Computed values

N4 Ta3 [Pm3̄m] by r2SCAN -> net magnetic moment 0.00 μB/atom
C1 Po1 Th2 [R3̄m] by r2SCAN+rVV10 -> net magnetic moment 0.00 μB/atom
Na1 Po1 [P4/mmm] by r2SCAN+rVV10 -> net magnetic moment 0.00 μB/atom
In1 Tb2 Tc1 [Fm3̄m] by r2SCAN+rVV10 (remark: 4f moments left out) -> net magnetic moment 0.00 μB/atom
Ba1 Cs1 I3 [Pnma] by r2SCAN+rVV10 -> net magnetic moment 0.00 μB/atom
K1 N1 Pt2 [P4/mmm] by r2SCAN -> net magnetic moment 0.00 μB/atom
Si3 Tc2 Y3 [Cmcm] by r2SCAN -> net magnetic moment 0.00 μB/atom
LaSiI [P-3m1] by r2SCAN -> net magnetic moment 0.00 μB/atom
β-BiAsO₄ by vdW-DF-cx -> net magnetic moment 0.00 μB/atom
Ca2MnH6 [Fm-3m] by r2SCAN -> net magnetic moment 0.00 μB/atom
K1 Mo2 S4 [C2/m] by r2SCAN -> net magnetic moment 0.00 μB/atom
S2 Sb1 [C2/m] by r2SCAN+rVV10 -> net magnetic moment 0.00 μB/atom
SiIBr3 [R3m] by rev-vdW-DF2 -> net magnetic moment 0.00 μB/atom
Ga2 Na1 Pt1 [Fm3̄m] by r2SCAN -> net magnetic moment 0.00 μB/atom
Ga3 Ti2 [P4/m] by r2SCAN -> net magnetic moment 0.00 μB/atom
C1 Cu1 Sc3 [R3̄c] by r2SCAN+rVV10 -> net magnetic moment 0.00 μB/atom
C6 Cl1 K1 Na1 [R3m] by r2SCAN+rVV10 -> net magnetic moment 0.00 μB/atom
Cd1 Na2 Te2 [Ibam] by r2SCAN+rVV10 -> net magnetic moment 0.00 μB/atom
Al2 Li1 Sc1 [F4̄3m] by r2SCAN -> net magnetic moment 0.00 μB/atom
Hf2 Mg1 N3 [R3m] by PBEsol -> net magnetic moment 0.00 μB/atom
Co3AuN [Pm-3m] by r2SCAN -> net magnetic moment 1.01 μB/atom
Sr2TaSbO6 [R-3] by r2SCAN -> net magnetic moment 0.00 μB/atom
Hf2Rh [I4/mcm] by r2SCAN+rVV10 -> net magnetic moment 0.00 μB/atom
Mg3 O1 [P6₃/mmc] by PBE -> net magnetic moment 0.00 μB/atom